Computed values

Ag3TeSe4 (010) in Pmn21, thickness t = 14.5 Å | hybrid DFT (HSE06) | work function Φ: 5.71 eV
CuP4 (010) in P21/c, thickness t = 7.3 Å | DFT (r2SCAN) | work function Φ: 5.20 eV
Ti2NbRh3 (110) in P4/mmm, thickness t = 6.2 Å | hybrid DFT (HSE06) | work function Φ: 4.19 eV
LaRhNiSnSb in P4/nmm, (100) surface, 6.6 Å film | DFT (r2SCAN) | work function Φ: 3.93 eV
SrPdAgAs2 (100) in P4/nmm, thickness t = 6.6 Å | hybrid DFT (HSE06) | work function Φ: 4.36 eV
NbIr2Cu, thin film exposing the (100) face, t_film ≈ 8 Å, surface ∥ parent {110}_tet, Pd replacing the outermost Cu | DFT (PBEsol) | work function Φ: 4.89 eV
L11 AuCu (11-20), thickness t = 12.7 Å | DFT (r2SCAN) | work function Φ: 4.69 eV
Ni2AgCuAl6 in P3m1, (11-20) surface, 8.2 Å film | DFT (PBEsol) | work function Φ: 4.62 eV
SrPtAl2 (11-20) in R-3m, thickness t = 6.5 Å | DFT (r2SCAN) | work function Φ: 3.66 eV
Mn3Sb, thin film exposing the (111) face, around 9 angstroms thick, outermost manganese swapped out for iron | DFT (PBEsol) | work function Φ: 4.44 eV
plutonium ditelluride (PuTe2) in P4/nmm, (001) slab, thickness t = 8.7 Å | BEEF-vdW | work function Φ: 4.86 eV
Co4Pd3 in Immm, (010) surface, 8.8 Å film | DFT (PBEsol) | work function Φ: 4.92 eV
Ca3La2 in R-3m, (11-20) surface, 3.7 Å film | BEEF-vdW | work function Φ: 3.05 eV
TaWS3Se, Cl substituting for S (site 1 of 3) in a sheet, 1 in 18 | DFT (r2SCAN) (remark: doubtful) | work function Φ: 5.60 eV
SnGe4C (100) in I-4m2, H-terminated 7.6 Å slab | DFT (LDA) | work function Φ: 4.04 eV
lithium (Li), thin film exposing the (0001) face, around 15 angstroms thick, outermost lithium swapped out for magnesium | DFT (LDA) | work function Φ: 3.99 eV
Au2Cu3Al2, thin film exposing the (001) face, ~13 Å thick, indexed on the ordered crystal's axes, outermost Al replaced by Si | DFT (PBEsol) | work function Φ: 5.11 eV
HfNb2Te6 in C2/m, two-dimensional (2D) nanosheet, number of layers: 1 | r2SCAN+rVV10 | work function Φ: 4.89 eV
CaPd4In2 (100) in P42/mnm, thickness t = 7.8 Å | DFT (PBEsol) | work function Φ: 3.92 eV
ordered Sb2S0.5Te2.5, neutral vacancy on the Sb sublattice (V_{Sb}) (next to 2 S and 4 Te) in a sheet, 40 atoms per supercell | DFT (PBEsol) | work function Φ: 4.29 eV
SrYO (001) in C2/m, thickness t = 7.8 Å | DFT (r2SCAN) | work function Φ: 2.51 eV
Ca3Mg2Ga4 (010) in C2/m, thickness t = 9.0 Å | DFT (LDA) | work function Φ: 3.13 eV
MgGa2Al2 (100) in I4/mmm, thickness t = 8.2 Å | PBEsol+D3 | work function Φ: 4.38 eV
Pt3CuAl6 (11-20) in P3m1, thickness t = 4.2 Å | DFT (PBEsol) | work function Φ: 4.70 eV